First-principles data

Calculations on the (110) surface of Na3AsS4 (I-43m) with DFT-r2SCAN yield a surface energy of 0.32 J/m2. Calculations on the (301̄) surface plane of Ga₂Cu₂Te₃Se (C2, No. 5) with r²SCAN+rVV10 yield a surface energy of 0.55 J/m2.